Simulation summary

Formula  System  Theory  Remark  Energy relative to AbBcBbA BcCaCcB stacking [meV per unit cell]  Interlayer gap Δz between the interfacial atomic planes [angstrom]
parallel bilayer of MoSi2N4 midway between AbBcBbA BcCaCcB and AbBcBbA CaAbAaC stacking  stacking order: bottom → top, anions: uppercase  DFT (LDA)  not checked against measurements  9.74  3.103